In2Te5(II) in C2/c, sheet, 1 layer
functional: vdW-DF-cx
effective mass of electrons: 0.48 mₑ